Simulation summary

DFT (r2SCAN) run on rhombohedral Nb3TaLi4O12 [#146] finished: hole mass (in the ab plane) = 3.5 m_e, hole mass (along c) = 9.3 m_e
r²SCAN+rVV10 shifted to the HSE06 gap run on orthorhombic C13H10Br2N2O [#18] finished: onset of direct absorption at 1 per μm = 4.70 eV, theoretical onset above band gap = 0.18 eV, onset of direct absorption at 10 per μm = 4.74 eV, direct absorption at 589 nm = 0.00 per μm, efficiency of an ideal solar cell 0.5 μm thick by direct absorption = 0.0 %
DFT (r2SCAN) run on Rb3K2OsO6 [C2/m] finished: mean electron mass = 3.20 m_e
DFT (r2SCAN) run on Ca3Ni6Sb4As2 [Immm] finished: mean Bader charge (Ca) = 1.42 e, mean Bader charge (Ni) = -0.22 e, mean Bader charge (Sb) = -0.45 e, mean Bader charge (As) = -0.59 e
DFT (r2SCAN) run on hexagonal Zn2CoZr6 [#189] finished: colour CIELAB (L*) = 80, colour CIELAB (a*) = 1, colour CIELAB (b*) = 2, colour CIELAB (C*) = 2
DFT (r2SCAN) run on Y9Mg5Pt4 [P4/mmm] finished: mean Bader basin volume (Y) = 19.4 Å³, mean Bader basin volume (Mg) = 26.3 Å³, mean Bader basin volume (Pt) = 37.7 Å³
DFT (r2SCAN) run on hexagonal MnTmGe [#189] finished: electrons per atom (filled shells, Tm 5d) = 2.2, band centre from the Fermi level (filled shells, Tm 5d) = -2.69 eV, electrons per atom (filled shells, Mn 3d) = 5.6, band centre from the Fermi level (filled shells, Mn 3d) = -3.25 eV, electrons per atom (filled shells, Ge 4s) = 1.4, band centre from the Fermi level (filled shells, Ge 4s) = -9.27 eV
DFT (r2SCAN) run on orthorhombic Rh2PtRb2S4 [#69] finished: energy of formation = -0.82 eV/atom
DFT (r2SCAN) run on hexagonal SnTa4C2As [#187] finished: shear modulus = 101 GPa, Young's modulus = 259 GPa, Poisson ratio = 0.29, density = 13.1 g/cm³, hydrostatic bulk modulus = 203 GPa, universal anisotropy index = 0.35
DFT (r2SCAN) run on tetragonal RuW4V5 [#123] finished: elastic constant (C11) = 432 GPa, elastic constant (C12) = 190 GPa, elastic constant (C13) = 172 GPa, elastic constant (C33) = 443 GPa, elastic constant (C44) = 68.0 GPa, elastic constant (C66) = 70.1 GPa
r²SCAN+rVV10 run on triclinic C8H20N6O4S2 [#2] finished: electron density of states mass = 6.0 m_e, effective density of conduction states at 300 K = 3.7e+20 per cm³, distance to the next conduction band = 1.72 eV, hole mass = 9.3 m_e, hole density of states mass = 11 m_e, effective density of valence states at 300 K = 9.2e+20 per cm³
DFT (r2SCAN) run on orthorhombic CuAgSbO4 [#74] (remark: elastically unstable) finished: elastic constant (C11) = 139 GPa, elastic constant (C12) = 59.8 GPa, elastic constant (C13) = 105 GPa, elastic constant (C22) = 301 GPa, elastic constant (C23) = 104 GPa, elastic constant (C33) = 170 GPa
r²SCAN shifted to the HSE06 gap run on monoclinic Ir3Sr2O8 [#12] finished: refractive index at 589 nm (at 26° from b) = 1.76, refractive index at 589 nm (at 29° from c) = 2.24, refractive index at 589 nm (at 35° from a) = 1.90
DFT (r2SCAN) run on AgAu6Zn2 [P-62m] finished: states at the Fermi level per eV per atom of its element (Ag 4d) = 0.048, states at the Fermi level per eV per atom of its element (Au 5d) = 0.065, states at the Fermi level per eV per atom of its element (Zn 3d) = 0.004
DFT (r2SCAN) run on hexagonal Ga3In6Ba2 [#189] finished: interband ε2 (0.5 eV) = 46, interband ε2 (0.75 eV) = 54, interband ε2 (1 eV) = 44, interband ε2 (1.25 eV) = 36, interband ε2 (1.5 eV) = 32, interband ε2 (2 eV) = 32
DFT (r2SCAN) run on Ca4RhGe [C2/c] finished: electrons per atom (filled shells, Rh 4d) = 9.0, band centre from the Fermi level (filled shells, Rh 4d) = -1.88 eV, electrons per atom (filled shells, Ge 4s) = 1.8, band centre from the Fermi level (filled shells, Ge 4s) = -7.95 eV, electrons per atom (filled shells, Ge 4p) = 4.3, band centre from the Fermi level (filled shells, Ge 4p) = -1.57 eV
DFT (r2SCAN) run on tetragonal AgScY2O [#123] finished: shear modulus = 52.3 GPa, Young's modulus = 132 GPa, Poisson ratio = 0.26, density = 5.79 g/cm³, hydrostatic bulk modulus = 90.2 GPa, universal anisotropy index = 0.10
DFT (r2SCAN) run on tetragonal BiNi2Y5 [#140] (remark: metallic, and in good metals electrons carry most of the heat) finished: bulk over shear modulus = 2.83, longitudinal sound speed = 3.80 km/s, transverse sound speed = 1.86 km/s, mean sound speed = 2.09 km/s, Debye temperature = 213 K, minimum lattice thermal conductivity = 0.49 W/(m K)
DFT (r2SCAN) run on orthorhombic GaZn3Au8Ca2 [#21] finished: energy of formation = -0.48 eV/atom
r²SCAN+rVV10 run on GeS [P21/m] finished: mean Bader basin volume (Ge) = 17.3 Å³, mean Bader basin volume (S) = 25.8 Å³
r²SCAN+rVV10 run on monoclinic MnSrCsS4 [#11] finished: energy of formation = -1.33 eV/atom
DFT (r2SCAN) run on Rh3Pt4 [Immm] finished: permittivity at 633 nm (ε1) = -28, permittivity at 633 nm (ε2) = 26
DFT (r2SCAN) run on monoclinic IrScCa2O6 [#12] finished: mean spins with what they induce (Ir) = 1.99 μB
r²SCAN+rVV10 shifted to the HSE06 gap run on orthorhombic La2LiRbSe4 [#63] finished: theoretical onset above band gap = 0.45 eV, onset of direct absorption at 10 per μm = 3.15 eV, direct absorption at 589 nm = 0.00 per μm, efficiency of an ideal solar cell 0.5 μm thick by direct absorption = 5.9 %
r²SCAN+rVV10 run on Y5Bi2 [C2/c] finished: nearest neighbours (Y–Bi) = 3.07 Å
DFT (r2SCAN) run on orthorhombic BiRh6Mg5 [#65] finished: mean Bader basin volume (Mg) = 5.2 Å³, mean Bader basin volume (Rh) = 23.2 Å³, mean Bader basin volume (Bi) = 18.8 Å³
DFT (r2SCAN) run on orthorhombic Mo8TaTi3 [#71] finished: absorption of a small sphere in water (400 to 700 nm) = 9.8 μm²/μm³, absorption of a small sphere in water (700 to 1350 nm) = 3.8 μm²/μm³
DFT (r2SCAN) run on tetragonal Ga4Pd8Sr [#139] finished: quadrupole coupling size (Ga) = 25.7 MHz, highest NQR line (Ga) = 12.9 MHz
r²SCAN shifted to the HSE06 gap run on tetragonal PaBiO4 [#141] finished: onset of direct absorption at 1 per μm = 3.70 eV, theoretical onset above band gap = 0.25 eV, onset of direct absorption at 10 per μm = 3.97 eV, direct absorption at 589 nm = 0.00 per μm, efficiency of an ideal solar cell 0.5 μm thick by direct absorption = 0.5 %
DFT (r2SCAN) run on hexagonal Zn3IrCa2 [#194] finished: states at the Fermi level = 0.58 per eV per atom
r²SCAN+rVV10 shifted to the HSE06 gap run on monoclinic DyNd2Tl3Te6 [#12] finished: refractive index at 589 nm (along b) = 3.57, refractive index at 589 nm (at 6° from a) = 3.57, refractive index at 589 nm (nearly perpendicular to the ab plane) = 3.59
r²SCAN+rVV10 run on tetragonal LaSbOTe2 [#129] finished: interband ε2 (0.5 eV) = 43, interband ε2 (0.75 eV) = 120, interband ε2 (1 eV) = 29, interband ε2 (1.25 eV) = 17, interband ε2 (1.5 eV) = 8.8, interband ε2 (2 eV) = 7.2